With B3LYP-D4/C-PCM, we obtain for H2O2 oxidation of the Ge–Ge linkage of Ge(OH)F2-GeH3 (a molecular model of germanium) in water (3 further explicit waters, etchant at 1 mol/L, multistep oxidation) (remark: this method missed its lab check; B3LYP-D4 and ωB97M-V disagree, so the saddle may be misplaced; a lower path may exist; ωB97M-V's barriers for Ge and SiGe are far above those from measured etch rates) a rise in G at 25 °C evaluated between the same two points as the ωB97M-V barrier of 73.9 kJ/mol.

With B3LYP-D4/C-PCM, we obtain for the aqueous cleavage of the Si-N bond of Si(OH)3-NH2 (a cluster model of silicon nitride) by F⁻ (6 further explicit waters, etchant at 1 mol/L, associative path) (remark: this method missed its lab check; ωB97M-V's Si-N barriers are far below those from measured etch rates) a rise in G at 25 °C evaluated between the same two points as the ωB97M-V barrier of 32.7 kJ/mol.

With B3LYP-D4/C-PCM, we obtain for aqueous NH2O⁻ cleavage of the Si-As bond of the SiH2(OH)-AsH2 cluster, a model of arsenic-doped silicon (3 further explicit waters, etchant at 1 mol/L, associative path) (remark: this method missed its lab check) a rise in G at 25 °C evaluated between the same two points as the ωB97M-V barrier of 46.8 kJ/mol.

Calculations on aqueous Si–Si hydrolysis of the silicon model cluster SiH(SiH3)2–SiH3 (6 further explicit waters, in pure water, associative path) with B3LYP-D4/C-PCM (remark: this method missed its lab check) yield a rise in G at 25 °C evaluated between the same two points as the ωB97M-V barrier of 148.1 kJ/mol.

Calculations on Si–Si bond cleavage in the silicon cluster model SiH3-SiH3 by HF in water (no further explicit waters, etchant at 1 mol/L, direct path with no adduct) with B3LYP-D4/C-PCM (remark: this method missed its lab check) yield a rise in G at 25 °C evaluated between the same two points as the ωB97M-V barrier of 184.3 kJ/mol.

With B3LYP-D4/C-PCM, we obtain for the cleavage of the Ge–Si bond by aqueous HF2⁻ in the GeH2(SiH3)-SiH3 cluster model of SiGe (1 further explicit water, etchant at 1 mol/L, direct path with no adduct) (remark: this method missed its lab check; with so few waters the barrier may be far off; ωB97M-V's barriers for Ge and SiGe are far above those from measured etch rates) a rise in G at 25 °C evaluated between the same two points as the ωB97M-V barrier of 167.2 kJ/mol.

Calculations on H3PO4-induced splitting of ScCl2(H2O)-NHSc(OH)2(H2O) (ScN model cluster) at its Sc–N bond under aqueous conditions (3 further explicit waters, etchant at 1 mol/L, a path on which the metal first binds the new group) with B3LYP-D4/C-PCM (remark: this method missed its lab check; rough, as its top isn't a saddle; the metal has fewer neighbors than in many solids, so may react far more easily than its film; the metal may hold too few waters; ωB97M-V's barriers on metals are below measured ones; forms with a further bridge, which can be much lower, were left out) yield a rise in G at 25 °C evaluated between the same two points as the ωB97M-V barrier of 68.3 kJ/mol.

With B3LYP-D4/C-PCM, we obtain for oxidation in aqueous solution of the Si-Si bond in SiF2-Si on an edge of a ten-silicon-atom cage capped with H, mimicking a (100) face, by H2O2 together with NH3 (3 further explicit waters, etchant at 1 mol/L, its parts already together, multistep oxidation) (remark: this method missed its lab check) a rise in G at 25 °C evaluated between the same two points as the ωB97M-V barrier of 41.8 kJ/mol.